Simulation summary

1. L10 MnGa (P4/mmm, No. 123): OFR2 volume 13 Å³/atom
2. chalcopyrite LiInSe2 (I-42d, No. 122): HSE06+D3 volume 25 Å³/atom
3. ZnIn14TcO24 (P-1, No. 2): r2SCAN volume 13 Å³/atom
4. WIr8Tl (I4/mmm, No. 139): r2SCAN volume 16 Å³/atom
5. TiPt2Cd (P4/mmm, No. 123): r2SCAN volume 16 Å³/atom
6. TiPt5Al (P4/mmm, No. 123): r2SCAN volume 16 Å³/atom
7. GaAlS3 (Cmc2_1, No. 36): r2SCAN+rVV10 volume 20 Å³/atom
8. LuHf2Pt3Sn2Bi (I-4m2): r2SCAN volume 22 Å³/atom
9. Co5Ir (R3m, No. 160): r2SCAN volume 12 Å³/atom
10. VW4O12 (Immm, No. 71): r2SCAN volume 12 Å³/atom
11. Li20Sr10GeSi8O36(O2)2 (P1, No. 1): HSE06 volume 11 Å³/atom
12. AgInSiSe4 (I-4, No. 82): r2SCAN volume 28 Å³/atom
13. Li4Al3Sb2Te2I3 (I-4m2): r2SCAN+rVV10 volume 30 Å³/atom
14. SrCa2Ga2Si2 (Immm, No. 71): r2SCAN volume 25 Å³/atom
15. Co2Ni2Ga3 (R3, No. 146): r2SCAN volume 12 Å³/atom
16. Sr5O4 (R-3m, No. 166): r2SCAN+rVV10 volume 20 Å³/atom